Simulation summary

With PET-MAD-S 1.6 (machine-learned potential), we obtain for WVNbSe$_{8}$ (Cm) (remark: doubtful: it relaxed to a cell whose proportions differ from the given one's by over 8%; without LO-TO splitting) a highest zone-center phonon frequency of 458 cm⁻¹.
With DFT-PBE, we obtain for Al$_{3}$PtRu$_{4}$Ti$_{2}$ (R3m) (uniaxially strained by +3% along [0001]) a volume of 14.3 Å³ per atom.
With DFT-PBE, we obtain for K2TaNbO6 (P4mm) (-0.8% biaxial strain in the (001) plane) (remark: doubtful) a mean electron effective mass of 0.42 electron masses.
With DFT-PBEsol, we obtain for BiCl$_{3}$ (Pm$\bar{3}$m) (ε$_{biax}$ = +2% in the (001) plane, all other strains zero) a mean distance to the nearest neighbour of 2.712 Å, a shortest distance from Cl to its first shell of neighbours of 2.686 Å and a longest distance from Cl to its first shell of neighbours of 2.739 Å.
Calculations on Sr2ZrPbO6 (P4/mmm) (on the lattice of Ba2ZrPbO6) with MACE-MPA-0+D3(BJ) (machine-learned potential) (remark: without LO-TO splitting) yield a highest zone-center phonon frequency of 697 cm⁻¹.
With DFT-r2SCAN, we obtain for ordered Sn$_{0.5}$Ge$_{0.4}$Si$_{0.1}$ (Cm) (uniaxially strained by +1% along [010]) a density of states within about 0.2 eV of the Fermi level of 0.035 states/eV per atom, an energy relative to the unstrained cell of 0.740 meV/atom and a uniaxial stress, positive in tension of 0.907 GPa.
Calculations on Mn$_{2}$Pd (P$\bar{3}$m1) with DFT-r2SCAN (remark: not the ground state) yield a net magnetic moment of 2.64 μB per atom.
Calculations on ScInO$_{3}$ (P3m1) with DFT-PBEsol yield a lowest optical phonon at the zone centre (negative if imaginary) of 134.4 cm⁻¹ and a mean electronic relative permittivity of 5.181.